Computed values

With r²SCAN ΔSCF on r²SCAN+rVV10 geometries, we obtain for a Cl atom (bonded to 2 Zn of the surface) of reacted AlMe2Cl (split into C2H6Al (on F, O and Zn) and Cl (on Zn)) on fluorinated wurtzite ZnO(10-10), with 11.9 F per nm² (coverage 0.75 per nm²) (remark: its lab check passed, but had no case like this; the surface is metastable, as it has a lower form; other products may be lower) a core-level Cl 2p3/2 binding energy (from the vacuum level of the adsorbate-free surface, calibrated to one measured line) of 205.46 eV.
With RPBE ΔSCF on r²SCAN+rVV10 geometries, we obtain for a Cl atom (bonded to Si, and to Cu of the surface) of intact adsorbed SiMe3Cl on bare Cu(100) (coverage 0.99 per nm²) (remark: its lab check passed, but had no case like this) a core-level Cl 2p3/2 binding energy (from the Fermi level, calibrated to one measured line) of 199.92 eV.
Calculations on a Cl atom (in Cl4Nb; bonded to Nb, and to Ir of the surface; Cl-Nb 2.82 Å, Cl-surface Ir 2.41 Å) of reacted NbCl5 (split into Cl4Nb (on Ir and O) and Cl (on Ir)) on (2×2)-O_fcc/Ir(111) at θ_O = 0.25 (adsorbed at a surface density of 0.98 × 10¹⁴ per cm²) with PBEsol ΔSCF on r²SCAN+rVV10 geometries (remark: its lab check passed, but had no case like this; other products may be lower) yield a core-level Cl 2p3/2 binding energy (from the Fermi level, calibrated to one measured line) of 197.61 eV.
Calculations on a Cl atom (bonded to P; one of 2 alike) of intact adsorbed PCl3 on pristine Rh(111) (adsorbed at a surface density of 1.01 × 10¹⁴ per cm²) with PBEsol ΔSCF on r²SCAN+rVV10 geometries (remark: its lab check passed, but had no case like this; at best metastable, as a reacted form is lower) yield a core-level Cl 2p3/2 binding energy (from the Fermi level, calibrated to one measured line) of 199.11 eV.
With RPBE ΔSCF on r²SCAN+rVV10 geometries, we obtain for a Cl atom (bonded to 3 W of the surface) of the adsorbed product of the step SiCl4 → SiCl3* + Cl* on pristine W(110) (adsorbed at a surface density of 0.88 × 10¹⁴ per cm²) (remark: its lab check passed, but had no case like this; the product may have lower forms) a core-level Cl 2p3/2 binding energy (from the Fermi level, calibrated to one measured line) of 199.58 eV.
With HSE06 ΔSCF on r²SCAN+rVV10 geometries, we obtain for a Cl atom (bonded to Hf of the surface) of reacted HCl (split into Cl (on Hf) and H (on O)) on surface-fluorinated monoclinic HfO₂(001) bearing 7.6 bridging fluorine atoms per square nanometer (adsorbed at a surface density of 0.95 × 10¹⁴ per cm²) (remark: its lab check passed, but had no case like this; one of several forms of this termination; the surface is metastable, as it has a lower form; other products may be lower) a core-level Cl 2p3/2 binding energy (from the vacuum level of the adsorbate-free surface, calibrated to one measured line) of 203.70 eV.
Calculations on a Cl atom (bonded to Hf; one of 2 alike) of intact adsorbed HfCl4 on bare Si₀.₅Ge₀.₅(100) in the p(2×2) buckled-dimer reconstruction (adsorbed at a surface density of 0.82 × 10¹⁴ per cm²) with PBEsol ΔSCF on r²SCAN+rVV10 geometries (remark: its lab check passed, but had no case like this; one random arrangement of the alloy; less sure, as electrons probably drifted into a level that the hole pulls down) yield a core-level Cl 2p3/2 binding energy (from the vacuum level of the adsorbate-free surface, calibrated to one measured line) of 203.73 eV.
With r²SCAN ΔSCF on r²SCAN+rVV10 geometries, we obtain for a Cl atom (bonded to Ti; one of 2 alike) of intact adsorbed TiCl4 on AlN(0001) with a 3:4 ratio of adsorbed F to top-layer Al (adsorbed at a surface density of 1.00 × 10¹⁴ per cm²) (remark: its lab check passed, but had no case like this; the slab has an unscreened polarization field; the slab's own field lowers the top's lines by roughly 0.55 eV against the substrate's; a bond of the surface opens) a core-level Cl 2p3/2 binding energy (from the vacuum level of the adsorbate-free surface, calibrated to one measured line) of 205.04 eV.
Calculations on a Cl atom (bonded to Si of the surface) of reacted BCl3 (split into BCl2F (with F from the slab, with no bond to the surface) and Cl (on Si)) on Si(111), with one F on each top Si atom (coverage 0.87 per nm²) with PBEsol ΔSCF on r²SCAN+rVV10 geometries (remark: its lab check passed, but had no case like this; an idealized termination; other products may be lower) yield a core-level Cl 2p3/2 binding energy (from the vacuum level of the adsorbate-free surface, calibrated to one measured line) of 205.24 eV.
Calculations on a Cl atom (bonded to 3 Ta of the surface; one of 2 alike) of reacted BCl3 (split into BCl (on Ta) and 2 × Cl (on Ta)) on pristine Ta(110) (adsorbed at a surface density of 0.81 × 10¹⁴ per cm²) with PBEsol ΔSCF on r²SCAN+rVV10 geometries (remark: its lab check passed, but had no case like this; other products may be lower) yield a core-level Cl 2p3/2 binding energy (from the Fermi level, calibrated to one measured line) of 199.67 eV.
Calculations on a Cl atom (bonded to Zr; accepting an H bond from O; one of 4 alike) of intact adsorbed ZrCl4 on hydroxylated (111) surface of MgO with a bridging OH coverage of 13.1 nm⁻² (adsorbed at a surface density of 1.09 × 10¹⁴ per cm²) with HSE06 ΔSCF on r²SCAN+rVV10 geometries (remark: its lab check passed, but had no case like this) yield a core-level Cl 2p3/2 binding energy (from the vacuum level of the adsorbate-free surface, calibrated to one measured line) of 200.60 eV.
With PBEsol ΔSCF on r²SCAN+rVV10 geometries, we obtain for a Cl atom (in Cl3Hf; bonded to Hf; one of 2 alike) of reacted HfCl4 (split into Cl3Hf (on F and Ga) and Cl (on Ga)) on fluorinated β-Ga₂O₃(010) with 2.9 terminal F/nm² and 8.7 bridging F/nm² (adsorbed at a surface density of 0.73 × 10¹⁴ per cm²) (remark: its lab check passed, but had no case like this; the surface is metastable, as it has a lower form; other products may be lower) a core-level Cl 2p3/2 binding energy (from the vacuum level of the adsorbate-free surface, calibrated to one measured line) of 205.12 eV.
Calculations on a Cl atom (bonded to Ti, and to Ta of the surface; one of 4 alike) of intact adsorbed TiCl4 on distorted cubic TaN(100) without adsorbates (adsorbed at a surface density of 0.65 × 10¹⁴ per cm²) with RPBE ΔSCF on r²SCAN+rVV10 geometries (remark: its lab check passed, but had no case like this; the thin slab distorts; the surface is metastable, as it has a lower form; the slab is probably too thin, so it may be 0.4 eV off) yield a core-level Cl 2p3/2 binding energy (from the Fermi level, calibrated to one measured line) of 199.42 eV.